Computed values

compound, symmetry, theory, rigidity modulus [GPa], Young's modulus [GPa]
LaHTe, P-6m2, r2SCAN+rVV10, 46, 113
Re4CoOsIr2 intermetallic, Amm2, r2SCAN, 219.4, 550